DFT results

Crystal  Space group  System  Theory  Average κL at 300 K (MLIP, BTE, one element's mass modified) [W/m-K]  Largest principal value of the MLIP-BTE lattice thermal conductivity tensor at 300 K after mass substitution on one element [W/m-K]  Phonon thermal conductivity κph in the lowest-κ direction at 300 K, from the Boltzmann equation with an ML potential and a modified mass for one element [W/m-K]  κL,max/κL,min at 300 K with the mass of one element altered (MLIP, BTE)  Average isotopically pure lattice thermal conductivity at 300 K (BTE, machine-learning potential, atomic mass of one element changed) [W/m-K]  MLIP-BTE average phonon linewidth normalized by frequency at 300 K with mass substitution on one element [%]
CaBi2Te4  C2/m  temperature: 300, mass of: Bi, mass: 45.0  Boltzmann equation in PET-MAD, on a structure that the potential relaxed and DFT didn't, with Bi's mass set to 45  2.14  3.02  1.30  2.32  2.15  2.68
LiMnVO4  Cmcm  temperature: 300, mass of: Li, mass: 63.5  Boltzmann equation in PET-OMat, on a structure that the potential relaxed and DFT didn't, with Li's mass set to 63.5  2.78  3.24  2.08  1.56  2.82  5.34
La3ScO6  Ia-3  temperature: 300, mass of: Sc, mass: 88.9  Boltzmann equation in PET-MAD, on a structure that the potential relaxed and DFT didn't, with Sc's mass set to 88.9  2.95  2.95  2.95  1.00  2.95  4.14
Ni2Ga2Ti2O9  Cc  temperature: 300, mass of: Ga, mass: 50.9  Boltzmann equation in PET-OMat, on a structure that the potential relaxed and DFT didn't, with Ga's mass set to 50.9  5.56  5.91  5.27  1.12  5.58  2.35
yttrium vanadate (YVO4)  I4_1/amd  temperature: 300, grain: 20, mass of: Y, mass: 45.0  Boltzmann equation in PET-MAD, on a structure that the potential relaxed and DFT didn't, with Y's mass set to 45  11.38  15.98  9.08  1.76  11.40  1.55
CaZnSnSe4  Ama2  temperature: 300, mass of: Ca, mass: 87.6  Boltzmann equation in PET-MAD, on a structure that the potential relaxed and DFT didn't, with Ca's mass set to 87.6  0.81  1.04  0.64  1.63  0.82  3.38
zinc tungsten oxide (ZnWO4)  P2/c  temperature: 300, mass of: W, mass: 92.9  Boltzmann equation in PET-MAD, on a structure that the potential relaxed and DFT didn't, with W's mass set to 92.9  3.78  5.70  2.19  2.61  3.80  3.33